| crystal | symmetry | system | theory | remark | result |
|---|---|---|---|---|---|
| CuAu-I ordered In0.5Ga0.5As | P-4m2 | arsenic-on-gallium antisite (As_{Ga}), atomically ordered alloy, global-minimum geometry for each charge state q | HSE06 | not checked against measurements | algebraically smallest eigenvalue of P_ij, the elastic dipole tensor, in the +1 charge state with E_F at the valence-band edge (positive if the crystal expands) 1.7 eV; elastic dipole tensor, middle principal component, q = +1, E_F at VBM, positive if the defect expands the lattice 4.7 eV; largest elastic dipole eigenvalue at charge +1, Fermi energy at the valence-band maximum (positive if the lattice expands) 4.7 eV |
| cubic GaP | - | interstitial phosphorus (P_{i}), most stable geometry for each charge state | r2SCAN | not checked against measurements | algebraically smallest eigenvalue of P_ij, the elastic dipole tensor, in the +1 charge state with E_F at the valence-band edge (positive if the crystal expands) 7.1 eV; elastic dipole tensor, middle principal component, q = +1, E_F at VBM, positive if the defect expands the lattice 10.6 eV; largest elastic dipole eigenvalue at charge +1, Fermi energy at the valence-band maximum (positive if the lattice expands) 21.7 eV |
| 4H-SiC | - | pair made of an oxygen-on-carbon substitution and a boron-on-carbon substitution (O_{C}–B_{C}), most stable geometry for each charge state | HSE06 | not checked against measurements | lowest principal value of the force dipole tensor at defect charge q = 0 (positive when it dilates the crystal) 2.4 eV; intermediate eigenvalue of the elastic dipole tensor in charge state 0 (positive for lattice expansion) 5.1 eV; P_1 in the 0 charge state (elastic dipole principal values ordered P_1 ≥ P_2 ≥ P_3, positive for dilatation of the crystal) 19.9 eV |
| c-In2O3 | - | interstitial fluorine atom (F_{i}), most stable geometry for each charge state | r2SCAN | the supercell may bias an open shell's anisotropy; not checked against measurements | lowest principal value of the force dipole tensor at defect charge q = 0 (positive when it dilates the crystal) 4.3 eV; intermediate eigenvalue of the elastic dipole tensor in charge state 0 (positive for lattice expansion) 8.2 eV; P_1 in the 0 charge state (elastic dipole principal values ordered P_1 ≥ P_2 ≥ P_3, positive for dilatation of the crystal) 12.2 eV |
| w-AlN | - | interstitial platinum atom (Pt_{i}), at the energy minimum of the migration path | PBEsol | not checked against measurements | lowest principal value of the force dipole tensor at defect charge q = 0 (positive when it dilates the crystal) 18.6 eV; intermediate eigenvalue of the elastic dipole tensor in charge state 0 (positive for lattice expansion) 19.0 eV; P_1 in the 0 charge state (elastic dipole principal values ordered P_1 ≥ P_2 ≥ P_3, positive for dilatation of the crystal) 33.0 eV |
| zinc-blende ZnS | F-43m | P on S's site, in its lowest form at each charge | HSE06 | not checked against measurements | algebraically smallest eigenvalue of P_ij, the elastic dipole tensor, in the +1 charge state with E_F at the valence-band edge (positive if the crystal expands) 3.5 eV; elastic dipole tensor, middle principal component, q = +1, E_F at VBM, positive if the defect expands the lattice 9.9 eV; largest elastic dipole eigenvalue at charge +1, Fermi energy at the valence-band maximum (positive if the lattice expands) 12.6 eV |
| HfO2 | Pca21 | interstitial indium atom (In_{i}), at the energy minimum of the migration path | PBEsol | a rival form or path lies close; not checked against measurements | algebraically smallest eigenvalue of P_ij, the elastic dipole tensor, in the +1 charge state with E_F at the valence-band edge (positive if the crystal expands) 18.4 eV; elastic dipole tensor, middle principal component, q = +1, E_F at VBM, positive if the defect expands the lattice 28.4 eV; largest elastic dipole eigenvalue at charge +1, Fermi energy at the valence-band maximum (positive if the lattice expands) 32.6 eV |
| zinc-blende Si0.5Ge0.5 | - | mercury-on-silicon substitution (Hg_{Si}), atomically ordered alloy, global-minimum geometry for each charge state q | r2SCAN | not checked against measurements | algebraically smallest eigenvalue of P_ij, the elastic dipole tensor, in the -1 charge state with E_F at the valence-band edge (positive if the crystal expands) 0.5 eV; elastic dipole tensor, middle principal component, q = -1, E_F at VBM, positive if the defect expands the lattice 8.3 eV; largest elastic dipole eigenvalue at charge -1, Fermi energy at the valence-band maximum (positive if the lattice expands) 8.3 eV |
| baddeleyite (ZrO2) | - | technetium-on-zirconium substitution (Tc_{Zr}), most stable geometry for each charge state | r2SCAN | the supercell may bias an open shell's anisotropy; not checked against measurements | lowest principal value of the force dipole tensor at defect charge q = 0 (positive when it dilates the crystal) -9.0 eV; intermediate eigenvalue of the elastic dipole tensor in charge state 0 (positive for lattice expansion) -1.3 eV; P_1 in the 0 charge state (elastic dipole principal values ordered P_1 ≥ P_2 ≥ P_3, positive for dilatation of the crystal) 2.4 eV |
| orthorhombic NiSi | Pnma | pair made of a nickel monovacancy and a silver-on-nickel substitution (V_{Ni}–Ag_{Ni}), at the energy minimum of the migration path | RPBE | a rival form or path lies close; not checked against measurements | minimum principal component of the elastic dipole tensor (positive = expansive) 3.0 eV; intermediate eigenvalue of the elastic dipole tensor (positive for lattice expansion) 4.1 eV; highest principal component of the elastic dipole tensor, P_max (positive for expansion of the host) 4.4 eV |
| low quartz (SiO2) | - | interstitial sodium atom (Na_{i}), most stable geometry for each charge state | HSE06 | not checked against measurements | algebraically smallest eigenvalue of P_ij, the elastic dipole tensor, in the +1 charge state with E_F at the valence-band edge (positive if the crystal expands) 0.0 eV; elastic dipole tensor, middle principal component, q = +1, E_F at VBM, positive if the defect expands the lattice 1.0 eV; largest elastic dipole eigenvalue at charge +1, Fermi energy at the valence-band maximum (positive if the lattice expands) 6.6 eV |
| β-Si3N4 | - | interstitial beryllium atom (Be_{i}), at the energy minimum of the migration path | r2SCAN | a rival form or path lies close; not checked against measurements | algebraically smallest eigenvalue of P_ij, the elastic dipole tensor, in the +2 charge state with E_F at the valence-band edge (positive if the crystal expands) 3.5 eV; elastic dipole tensor, middle principal component, q = +2, E_F at VBM, positive if the defect expands the lattice 10.6 eV; largest elastic dipole eigenvalue at charge +2, Fermi energy at the valence-band maximum (positive if the lattice expands) 10.7 eV |
| anatase TiO2 | I41/amd | interstitial Na, in the lowest form on its migration path | r2SCAN | not checked against measurements | algebraically smallest eigenvalue of P_ij, the elastic dipole tensor, in the +1 charge state with E_F at the valence-band edge (positive if the crystal expands) 5.5 eV; elastic dipole tensor, middle principal component, q = +1, E_F at VBM, positive if the defect expands the lattice 7.1 eV; largest elastic dipole eigenvalue at charge +1, Fermi energy at the valence-band maximum (positive if the lattice expands) 17.4 eV |
| rutile GeO2 | - | interstitial carbon atom (C_{i}), at the energy minimum of the migration path | HSE06 | not checked against measurements | algebraically smallest eigenvalue of P_ij, the elastic dipole tensor, in the +2 charge state with E_F at the valence-band edge (positive if the crystal expands) 12.9 eV; elastic dipole tensor, middle principal component, q = +2, E_F at VBM, positive if the defect expands the lattice 13.2 eV; largest elastic dipole eigenvalue at charge +2, Fermi energy at the valence-band maximum (positive if the lattice expands) 21.4 eV |
| diamond (C) | - | technetium at a substitutional site (Tc_{C}), most stable geometry for each charge state | DD-r2SCAN | - | lowest principal value of the force dipole tensor at defect charge q = 0 (positive when it dilates the crystal) 36.7 eV; intermediate eigenvalue of the elastic dipole tensor in charge state 0 (positive for lattice expansion) 36.7 eV; P_1 in the 0 charge state (elastic dipole principal values ordered P_1 ≥ P_2 ≥ P_3, positive for dilatation of the crystal) 42.8 eV |
| zinc-blende BN | - | interstitial boron (B_{i}), most stable geometry for each charge state | DD-r2SCAN | not checked against measurements | lowest principal value of the force dipole tensor at defect charge q = 0 (positive when it dilates the crystal) 20.6 eV; intermediate eigenvalue of the elastic dipole tensor in charge state 0 (positive for lattice expansion) 29.6 eV; P_1 in the 0 charge state (elastic dipole principal values ordered P_1 ≥ P_2 ≥ P_3, positive for dilatation of the crystal) 45.3 eV |
| α-MoSi2 | - | titanium-on-molybdenum substitution (Ti_{Mo}) | PBEsol | not checked against measurements | minimum principal component of the elastic dipole tensor (positive = expansive) -0.3 eV; intermediate eigenvalue of the elastic dipole tensor (positive for lattice expansion) -0.3 eV; highest principal component of the elastic dipole tensor, P_max (positive for expansion of the host) 5.9 eV |
| cubic Sc2O3 | Ia-3 | interstitial Na, in the lowest form on its migration path | PBEsol | not checked against measurements | algebraically smallest eigenvalue of P_ij, the elastic dipole tensor, in the +1 charge state with E_F at the valence-band edge (positive if the crystal expands) 8.3 eV; elastic dipole tensor, middle principal component, q = +1, E_F at VBM, positive if the defect expands the lattice 8.3 eV; largest elastic dipole eigenvalue at charge +1, Fermi energy at the valence-band maximum (positive if the lattice expands) 8.6 eV |
| alpha-Al2O3 | R-3c | interstitial S, in the lowest form on its migration path | r2SCAN | a rival form or path lies close; not checked against measurements | algebraically smallest eigenvalue of P_ij, the elastic dipole tensor, in the +2 charge state with E_F at the valence-band edge (positive if the crystal expands) 26.3 eV; elastic dipole tensor, middle principal component, q = +2, E_F at VBM, positive if the defect expands the lattice 26.3 eV; largest elastic dipole eigenvalue at charge +2, Fermi energy at the valence-band maximum (positive if the lattice expands) 44.6 eV |
| wurtzite ZnO | P63mc | pair made of a zinc monovacancy and a nitrogen-on-oxygen substitution (V_{Zn}–N_{O}), most stable geometry for each charge state | DD-r2SCAN | not checked against measurements | algebraically smallest eigenvalue of P_ij, the elastic dipole tensor, in the -2 charge state with E_F at the valence-band edge (positive if the crystal expands) 1.2 eV; elastic dipole tensor, middle principal component, q = -2, E_F at VBM, positive if the defect expands the lattice 3.3 eV; largest elastic dipole eigenvalue at charge -2, Fermi energy at the valence-band maximum (positive if the lattice expands) 3.4 eV |
| hexagonal La2O3 | P-3m1 | interstitial Si, in the lowest form on its migration path | r2SCAN | a rival form or path lies close; not checked against measurements | lowest principal value of the force dipole tensor at defect charge q = 0 (positive when it dilates the crystal) 16.0 eV; intermediate eigenvalue of the elastic dipole tensor in charge state 0 (positive for lattice expansion) 19.8 eV; P_1 in the 0 charge state (elastic dipole principal values ordered P_1 ≥ P_2 ≥ P_3, positive for dilatation of the crystal) 27.1 eV |
| L12 Al3Sc | Pm-3m | Rh on Sc's site | RPBE | not checked against measurements | minimum principal component of the elastic dipole tensor (positive = expansive) -3.4 eV; intermediate eigenvalue of the elastic dipole tensor (positive for lattice expansion) -3.4 eV; highest principal component of the elastic dipole tensor, P_max (positive for expansion of the host) 1.7 eV |
| wurtzite GaN | P63mc | nitrogen-on-gallium antisite (N_{Ga}), most stable geometry for each charge state | HSE06 | not checked against measurements | algebraically smallest eigenvalue of P_ij, the elastic dipole tensor, in the +1 charge state with E_F at the valence-band edge (positive if the crystal expands) -14.5 eV; elastic dipole tensor, middle principal component, q = +1, E_F at VBM, positive if the defect expands the lattice -14.5 eV; largest elastic dipole eigenvalue at charge +1, Fermi energy at the valence-band maximum (positive if the lattice expands) 2.0 eV |
| Cu | Fm-3m | Zn on Cu's site next to a vacancy of Cu, in the lowest form on its migration path | PBEsol | a rival form or path lies close; this method missed its lab check | minimum principal component of the elastic dipole tensor (positive = expansive) -2.7 eV; intermediate eigenvalue of the elastic dipole tensor (positive for lattice expansion) -2.3 eV; highest principal component of the elastic dipole tensor, P_max (positive for expansion of the host) -1.9 eV |
| diamond-cubic Ge | Fd-3m | vacancy of Ge next to interstitial O, in its lowest form at each charge | r2SCAN | - | lowest principal value of the force dipole tensor at defect charge q = 0 (positive when it dilates the crystal) -10.4 eV; intermediate eigenvalue of the elastic dipole tensor in charge state 0 (positive for lattice expansion) -10.4 eV; P_1 in the 0 charge state (elastic dipole principal values ordered P_1 ≥ P_2 ≥ P_3, positive for dilatation of the crystal) 3.9 eV |
| diamond cubic Si | Fd-3m | interstitial H, in the lowest form on its migration path | r2SCAN | this method missed its lab check | algebraically smallest eigenvalue of P_ij, the elastic dipole tensor, in the -1 charge state with E_F at the valence-band edge (positive if the crystal expands) -1.2 eV; elastic dipole tensor, middle principal component, q = -1, E_F at VBM, positive if the defect expands the lattice 0.9 eV; largest elastic dipole eigenvalue at charge -1, Fermi energy at the valence-band maximum (positive if the lattice expands) 0.9 eV |
| C54-TiSi2 | - | pair made of a titanium monovacancy and a germanium-on-titanium substitution (V_{Ti}–Ge_{Ti}), at the energy minimum of the migration path | r2SCAN | a rival form or path lies close; not checked against measurements | minimum principal component of the elastic dipole tensor (positive = expansive) -8.4 eV; intermediate eigenvalue of the elastic dipole tensor (positive for lattice expansion) 1.4 eV; highest principal component of the elastic dipole tensor, P_max (positive for expansion of the host) 9.5 eV |
| ZB InP | - | phosphorus monovacancy (V_{P}), most stable geometry for each charge state | r2SCAN | - | algebraically smallest eigenvalue of P_ij, the elastic dipole tensor, in the -1 charge state with E_F at the valence-band edge (positive if the crystal expands) -14.4 eV; elastic dipole tensor, middle principal component, q = -1, E_F at VBM, positive if the defect expands the lattice -14.4 eV; largest elastic dipole eigenvalue at charge -1, Fermi energy at the valence-band maximum (positive if the lattice expands) -3.3 eV |
| monoclinic Ga2O3 | - | pair made of an oxygen monovacancy and a carbon-on-oxygen substitution (V_{O}–C_{O}), at the energy minimum of the migration path | r2SCAN | a rival form or path lies close; not checked against measurements | lowest principal value of the force dipole tensor at defect charge q = 0 (positive when it dilates the crystal) 9.8 eV; intermediate eigenvalue of the elastic dipole tensor in charge state 0 (positive for lattice expansion) 9.8 eV; P_1 in the 0 charge state (elastic dipole principal values ordered P_1 ≥ P_2 ≥ P_3, positive for dilatation of the crystal) 13.2 eV |
| FeSi-type CoSi | - | indium-on-silicon substitution (In_{Si}) | r2SCAN | not checked against measurements | minimum principal component of the elastic dipole tensor (positive = expansive) 13.5 eV; intermediate eigenvalue of the elastic dipole tensor (positive for lattice expansion) 13.5 eV; highest principal component of the elastic dipole tensor, P_max (positive for expansion of the host) 19.5 eV |
| InGaZnO4 | P2/m | gallium monovacancy (V_{Ga}), cation-ordered supercell, global-minimum configuration found per charge state | HSE06 | not checked against measurements | algebraically smallest eigenvalue of P_ij, the elastic dipole tensor, in the -3 charge state with E_F at the valence-band edge (positive if the crystal expands) -0.5 eV; elastic dipole tensor, middle principal component, q = -3, E_F at VBM, positive if the defect expands the lattice 9.9 eV; largest elastic dipole eigenvalue at charge -3, Fermi energy at the valence-band maximum (positive if the lattice expands) 16.4 eV |
| CaF2 | Fm-3m | oxygen-on-fluorine substitution (O_{F}), most stable geometry for each charge state | HSE06 | the supercell may bias an open shell's anisotropy; not checked against measurements | lowest principal value of the force dipole tensor at defect charge q = 0 (positive when it dilates the crystal) -1.6 eV; intermediate eigenvalue of the elastic dipole tensor in charge state 0 (positive for lattice expansion) 2.6 eV; P_1 in the 0 charge state (elastic dipole principal values ordered P_1 ≥ P_2 ≥ P_3, positive for dilatation of the crystal) 2.6 eV |